Calculated properties

TiBiAl2O6 (space group P4/mmm) by LDA → magnetic moment 0.10 Bohr magnetons per atom
GaLiNi (space group P-62m, hexagonal) by LDA → density of electronic states g(E) within roughly 0.2 eV on either side of the Fermi level 0.408 states/eV per atom
CrMnO6Sn (space group P42nm, tetragonal) by PBE+U → E_f -1.93 eV per atom
AlB3N3Sb (space group Pmm2, orthorhombic) by PBE+D3(BJ) → volume 18.1 A^3/atom
Sb2O3 (space group Fd-3m) by r2SCAN+D3(BJ) → average electron effective mass 0.56 m₀
ordered CuIn0.5Ga0.5O2 (space group C2/m, monoclinic), pressurized to 2.5 GPa by PBE0 → computed minimum direct band gap 2.989 eV
β-Ga2O3 (space group C2/m, monoclinic) by revPBE+D3 → computed minimum direct band gap 2.098 eV; vs measured: smallest direct gap 4.9 eV (β, ARPES)
Fe9PtNi2 (space group P4/mmm), at 15 GPa by GGA-PBE → density of electronic states g(E) within roughly 0.4 eV on either side of the Fermi level 0.978 states/eV per atom, spin polarization near the Fermi level -39.65 %, maximum local spin moment 2.666 μB